Simulation summary

An O atom (bonded to 2 In and 1 Ga; 3.02 Å from the defect) at interstitial H (charge -1; as H on metal; nearest metals In at 1.9 Å, In at 1.9 Å, In at 2.8 Å, In at 3.0 Å and In at 3.3 Å) in amorphous In-Ga oxide (In:Ga = 2:1) was studied in r2SCAN (remark: such values missed their lab check; a learned potential made the glass; usually not the lowest form at this charge; includes a lasting rearrangement of the glass), where its ¹⁷O quadrupolar coupling constant C_Q equals 4.08 MHz and its quadrupolar asymmetry parameter ηQ equals 0.66.
An O atom (bonded to 3 Ga and 1 Zn at 1.94 to 2.07 Å) in amorphous multicomponent oxide with In, Ga and Zn cations in a mole ratio of 1:3:2 (defect-free quenched configuration #3) was studied in LAK on r2SCAN geometries (remark: such values missed their lab check; a learned potential made the glass), where its ¹⁷O quadrupolar coupling constant C_Q equals -1.83 MHz.
An O atom (bonded to 1 In, 1 Ga and 1 Zn; 2.92 Å from the defect) at an O vacancy holding one H (charge -1; as H on metal; the missing O was bonded to 1 In, 1 Ga and 2 Zn; nearest metals Ga at 1.7 Å, Zn at 2.1 Å, In at 2.5 Å, Zn at 2.9 Å and Zn at 3.5 Å) in amorphous multicomponent oxide with In, Ga and Zn cations in a mole ratio of 4:2:3 was studied in r2SCAN (remark: such values missed their lab check; a learned potential made the glass; it may ionize in a larger cell; metals trap two of the electrons, and in HSE06 such forms are almost never as stable as charge +1), where its ¹⁷O quadrupolar coupling constant C_Q equals 4.96 MHz and its quadrupolar asymmetry parameter ηQ equals 0.44.
Within HSE06 on r2SCAN geometries, an O atom (bonded to 3 In and 1 Zn; 3.50 Å from the defect) at interstitial H (charge -1; as H on metal; nearest metals Zn at 1.6 Å, Ga at 1.8 Å, In at 3.0 Å, In at 3.2 Å and Zn at 3.3 Å) in amorphous multicomponent oxide with In, Ga and Zn cations in a mole ratio of 2:1:1 (remark: such values missed their lab check; a learned potential made the glass; usually not the lowest form at this charge; the sign means little, as η is near 1) is found to have a ¹⁷O quadrupolar coupling constant C_Q of 1.91 MHz.
Within LAK on r2SCAN geometries, an O atom (bonded to 1 In and 3 Ga at 1.87 to 2.31 Å) in low-density a-InGaZnO₄ (ρ = 5.53 g/cm³) (defect-free quenched configuration #7) (remark: such values missed their lab check; a learned potential made the glass) is found to have a ¹⁷O quadrupolar coupling constant C_Q of 3.61 MHz.
An O atom (bonded to 3 Ga at 1.83 to 1.99 Å) in a-In-Ga-O (cation ratio In:Ga = 1:5) (defect-free quenched configuration #2) was studied in LAK on r2SCAN geometries (remark: such values missed their lab check; a learned potential made the glass), where its ¹⁷O quadrupolar coupling constant C_Q equals 4.12 MHz.
Within HSE06 on r2SCAN geometries, an O atom (bonded to 3 In; 3.92 Å from the defect) at interstitial H (charge -1; as H on metal; nearest metals In at 2.0 Å, In at 2.0 Å, In at 2.6 Å, In at 2.8 Å and In at 3.4 Å) in amorphous In2O3 (remark: such values missed their lab check; a learned potential made the glass; usually not the lowest form at this charge) is found to have a ¹⁷O quadrupolar coupling constant C_Q of 5.95 MHz.
Within r2SCAN, an O atom (bonded to 3 Ga; 2.95 Å from the defect) at an O vacancy holding one H (charge -1; as H on metal; the missing O was bonded to 3 Ga; nearest metals Ga at 1.8 Å, Ga at 2.0 Å, Ga at 2.3 Å, In at 2.8 Å and Ga at 2.9 Å) in amorphous In-Ga-Zn oxide (In:Ga:Zn = 1:4:1) (remark: such values missed their lab check; a learned potential made the glass; metals trap two of the electrons, and in HSE06 such forms are almost never as stable as charge +1; includes a lasting rearrangement of the glass) is found to have a ¹⁷O quadrupolar coupling constant C_Q of 5.72 MHz and a quadrupolar asymmetry parameter ηQ of 0.40.
Within HSE06 on r2SCAN geometries, an O atom (bonded to 3 In and 1 Zn; 3.42 Å from the defect) at an O vacancy (charge +2; the missing O was bonded to 2 In and 1 Ga; nearest metals In at 2.2 Å, In at 2.5 Å, Ga at 3.0 Å, Ga at 3.1 Å and In at 3.3 Å) in amorphous multicomponent oxide with In, Ga and Zn cations in a mole ratio of 3:1:2 (remark: such values missed their lab check; a learned potential made the glass; includes a lasting rearrangement of the glass; the sign means little, as η is near 1) is found to have a ¹⁷O quadrupolar coupling constant C_Q of 1.90 MHz.
An O atom (bonded to 3 In and 1 Ga at 1.86 to 2.33 Å) in a-In-Ga-O (cation ratio In:Ga = 3:1) (defect-free quenched configuration #1) was studied in r2SCAN with semicore states (remark: such values missed their lab check; a learned potential made the glass), where its ¹⁷O quadrupolar coupling constant C_Q equals -3.19 MHz.
An O atom (bonded to 3 In at 2.05 to 2.09 Å) in amorphous In-Ga oxide (In:Ga = 1:1) (defect-free, quenched sample 4) was studied in r2SCAN with semicore states (remark: such values missed their lab check; a learned potential made the glass), where its ¹⁷O quadrupolar coupling constant C_Q equals 4.33 MHz.
Within LAK on r2SCAN geometries, an O atom (bonded to 3 In at 1.99 to 2.11 Å) in amorphous multicomponent oxide with In, Ga and Zn cations in a mole ratio of 5:1:3 (defect-free quenched configuration #4) (remark: such values missed their lab check; a learned potential made the glass) is found to have a ¹⁷O quadrupolar coupling constant C_Q of -3.67 MHz.
Within r2SCAN with semicore states, an O atom (bonded to 2 In and 1 Ga at 1.80 to 2.09 Å) in a-In-Ga-O (cation ratio In:Ga = 1:2) (defect-free quenched configuration #2) (remark: such values missed their lab check; a learned potential made the glass; the sign means little, as η is near 1) is found to have a ¹⁷O quadrupolar coupling constant C_Q of -4.52 MHz.
An O atom (bonded to 2 Ga and 1 Zn; 3.12 Å from the defect) at interstitial H (charge -1; as H on metal; nearest metals Zn at 1.7 Å, Ga at 1.7 Å, Zn at 3.1 Å, Ga at 3.2 Å and Zn at 3.2 Å) in a-Ga-Zn-O (cation ratio Ga:Zn = 5:1) was studied in HSE06 on r2SCAN geometries (remark: such values missed their lab check; a learned potential made the glass; usually not the lowest form at this charge; includes a lasting rearrangement of the glass), where its ¹⁷O quadrupolar coupling constant C_Q equals 5.78 MHz.
An O atom (bonded to 2 In and 1 Zn; to 2 In and 2 Zn without the defect; 3.81 Å from the defect) at an O vacancy (charge +2; the missing O was bonded to 3 In and 1 Zn; nearest metals Zn at 1.9 Å, In at 2.3 Å, In at 2.6 Å, In at 2.7 Å and In at 3.2 Å) in a-In-Zn-O (cation ratio In:Zn = 2:1) was studied in LAK on r2SCAN geometries (remark: such values missed their lab check; a learned potential made the glass), where its ¹⁷O quadrupolar coupling constant C_Q equals 3.32 MHz.
Within HSE06 on r2SCAN geometries, an O atom (of a hydroxyl; neighbours Zn at 2.03 Å (which has 3 O), Zn at 2.08 Å (5 O), Zn at 2.09 Å (4 O), Zn at 2.20 Å (5 O); H at 1.059 Å; 1.06 Å from the defect) at interstitial H (charge -1; as a hydroxyl; nearest metals Zn at 2.3 Å, Zn at 2.4 Å, Zn at 2.5 Å, In at 2.5 Å and Zn at 2.7 Å) in amorphous multicomponent oxide with In, Ga and Zn cations in a mole ratio of 2:1:3 (remark: such values missed their lab check; a learned potential made the glass; it may ionize in a larger cell; metals trap two of the electrons, and in HSE06 such forms are almost never as stable as charge +1; includes a lasting rearrangement of the glass) is found to have a ¹⁷O quadrupolar coupling constant C_Q of 1.45 MHz and a quadrupolar asymmetry parameter ηQ of 0.77.
An O atom (bonded to 2 In and 2 Zn at 2.02 to 2.19 Å) in amorphous multicomponent oxide with In, Ga and Zn cations in a mole ratio of 2:2:1 (defect-free quenched configuration #8) was studied in HSE06 on r2SCAN geometries (remark: such values missed their lab check; a learned potential made the glass), where its ¹⁷O quadrupolar coupling constant C_Q equals 1.55 MHz.
Within r2SCAN, an O atom (bonded to 1 In and 3 Zn; 1.80 Å from the defect) at interstitial H (charge -1; as a hydroxyl; nearest metals Zn at 2.2 Å, Zn at 2.4 Å, In at 2.6 Å, In at 2.6 Å and In at 2.7 Å) in a-In-Zn-O (cation ratio In:Zn = 1:1) (remark: such values missed their lab check; a learned potential made the glass; metals trap two of the electrons, and in HSE06 such forms are almost never as stable as charge +1; includes a lasting rearrangement of the glass) is found to have a ¹⁷O quadrupolar coupling constant C_Q of 3.53 MHz and a quadrupolar asymmetry parameter ηQ of 0.59.
Within HSE06 on r2SCAN geometries, an O atom (bonded to 3 In and 2 Zn; 3.43 Å from the defect) at an O vacancy holding two H (charge +2; as one H on metal and a hydroxyl; the missing O was bonded to 2 In and 2 Zn; nearest metals Zn at 2.0 Å, In at 2.1 Å, In at 2.6 Å, Zn at 3.0 Å and Zn at 3.0 Å) in a-In-Zn-O (cation ratio In:Zn = 1:2) (remark: such values missed their lab check; a learned potential made the glass) is found to have a ¹⁷O quadrupolar coupling constant C_Q of -1.60 MHz.
An O atom (bonded to 2 Ga and 1 Zn; 3.08 Å from the defect) at an O vacancy (charge +2; the missing O was bonded to 2 Ga and 1 Zn; nearest metals Zn at 2.7 Å, Ga at 2.7 Å, Ga at 3.1 Å, Zn at 3.7 Å and Ga at 3.8 Å) in a-Ga-Zn-O (cation ratio Ga:Zn = 1:1) was studied in r2SCAN (remark: such values missed their lab check; a learned potential made the glass), where its ¹⁷O quadrupolar coupling constant C_Q equals 4.45 MHz and its quadrupolar asymmetry parameter ηQ equals 0.55.
Within LAK on r2SCAN geometries, an O atom (bonded to 1 In, 1 Ga and 2 Zn; 3.09 Å from the defect) at an O vacancy (charge 0; the missing O was bonded to 1 In and 3 Zn; nearest metals Zn at 1.5 Å, Zn at 1.7 Å, In at 1.9 Å, Zn at 2.5 Å and Zn at 3.6 Å) in amorphous In-Ga-Zn oxide (In:Ga:Zn = 1:1:4) (remark: such values missed their lab check; a learned potential made the glass) is found to have a ¹⁷O quadrupolar coupling constant C_Q of 2.50 MHz.
Within r2SCAN, an O atom (bonded to 2 Ga and 1 Zn at 1.83 to 1.97 Å) in amorphous multicomponent oxide with In, Ga and Zn cations in a mole ratio of 3:1:1 (defect-free quenched configuration #4) (remark: such values missed their lab check; a learned potential made the glass) is found to have a ¹⁷O quadrupolar coupling constant C_Q of 4.61 MHz and a quadrupolar asymmetry parameter ηQ of 0.25.
Within HSE06 on r2SCAN geometries, an O atom (bonded to 1 In and 3 Zn at 1.96 to 2.22 Å) in a-In-Zn-O (cation ratio In:Zn = 1:5) (defect-free quenched configuration #1) (remark: such values missed their lab check; a learned potential made the glass) is found to have a ¹⁷O quadrupolar coupling constant C_Q of 1.36 MHz.
An O atom (bonded to 4 In at 2.07 to 2.33 Å) in amorphous In-Zn oxide (In:Zn = 5:1) (defect-free, quenched sample 2) was studied in HSE06 on r2SCAN geometries (remark: such values missed their lab check; a learned potential made the glass), where its ¹⁷O quadrupolar coupling constant C_Q equals 3.36 MHz.